Simulation summary

Q: What does RPBE ΔSCF on r2SCAN+rVV10 geometries give for a surface Ta atom (bonded to 5 N, and to Xe of the adsorbate; 0.7 Å below the adsorbate-free surface's top heavy atom) beside reacted XeF2 (split into Xe (on Ta) and 2 × F (on Ta)) on bare cubic TaN(100), distorted (coverage 0.65 per nm²) (remark: its lab check passed, but had no case like this; the thin slab distorts; the surface is metastable, as it has a lower form; the slab is probably too thin, so it may be 0.4 eV off; other products may be lower)?
A: The binding energy offset of the tantalum 4f7/2 photoemission peak from the substrate's own peak is -0.08 eV.